Relaxed structures from a DFT study of the reaction Ta(CH3)3Cl2* → Ta(CH3)3Cl* + Cl* on Al-terminated Al3Ta(110) precovered with 7.2 Cl per nm²

They can include metastable forms and reference structures, such as a clean host or a free molecule. Learned potentials proposed many of the starting structures, and made any amorphous part.

A slab (Al66Cl10Ta18), relaxed in rev-vdW-DF2 with the first 48 atoms held:
94
Lattice="10.8783 0 0 -2.7196 12.8247 0 0 0 30" pbc="T T F"
Al 1.36 2.138 6
Al 4.079 2.138 6
Al 6.799 2.138 6
Al 9.518 2.138 6
Al -1.36 6.412 6
Al 1.36 6.412 6
Al 4.079 6.412 6
Al 6.799 6.412 6
Al -1.36 10.687 6
Al 1.36 10.687 6
Al 4.079 10.687 6
Al 6.799 10.687 6
Al 0 0 7.36
Ta 2.72 0 7.36
Al 5.439 0 7.36
Ta 8.159 0 7.36
Ta 0 4.275 7.36
Al 2.72 4.275 7.36
Ta 5.439 4.275 7.36
Al 8.159 4.275 7.36
Al 0 8.55 7.36
Ta 2.72 8.55 7.36
Al 5.439 8.55 7.36
Ta 8.159 8.55 7.36
Al 1.36 2.138 8.72
Al 4.079 2.138 8.72
Al 6.799 2.138 8.72
Al 9.518 2.138 8.72
Al -1.36 6.412 8.72
Al 1.36 6.412 8.72
Al 4.079 6.412 8.72
Al 6.799 6.412 8.72
Al -1.36 10.687 8.72
Al 1.36 10.687 8.72
Al 4.079 10.687 8.72
Al 6.799 10.687 8.72
Ta 0 0 10.079
Al 2.72 0 10.079
Ta 5.439 0 10.079
Al 8.159 0 10.079
Al 0 4.275 10.079
Ta 2.72 4.275 10.079
Al 5.439 4.275 10.079
Ta 8.159 4.275 10.079
Ta 0 8.55 10.079
Al 2.72 8.55 10.079
Ta 5.439 8.55 10.079
Al 8.159 8.55 10.079
Al 4.068 2.145 11.423
Al 6.765 2.115 11.417
Al 9.507 2.133 11.402
Al 1.362 2.159 11.413
Al 1.367 6.397 11.419
Al 4.108 6.375 11.45
Al 9.5 6.41 11.413
Al 4.08 10.684 11.41
Al 6.813 10.685 11.42
Al 6.792 6.373 11.597
Al -1.351 10.745 11.577
Al 1.36 10.726 11.565
Ta 2.73 0.127 12.701
Ta -0.041 4.269 12.746
Ta 5.39 4.187 12.755
Ta 2.727 8.529 12.756
Ta 8.173 8.562 12.835
Ta 5.446 12.807 12.758
Al 2.691 4.256 12.922
Al 8.127 4.257 12.919
Al 0.011 8.523 12.869
Al 5.442 8.529 12.948
Al -2.702 12.822 12.938
Al 2.714 12.815 12.914
Al 9.508 2.13 14.031
Al 1.301 2.128 14.134
Al 6.843 2.106 14.134
Al 1.259 6.335 14.128
Al 9.483 6.348 14.083
Al 3.916 6.488 14.149
Al 4.088 10.698 14.096
Al 6.799 10.748 14.105
Al 4.077 2.117 14.242
Al -1.532 9.81 14.882
Cl 0.115 11.548 14.875
Al 1.683 9.564 14.957
Cl 5.697 5.429 15.106
Al 7.151 7.548 15.096
Cl 5.763 1.754 16.11
Cl 2.454 2.452 16.094
Cl 2.522 6.099 16.085
Cl 7.97 11.134 16.18
Cl 8.689 6.161 16.27
Cl 3.128 10.744 16.299
Cl 0.028 8.905 16.493
Cl 5.961 8.332 16.717
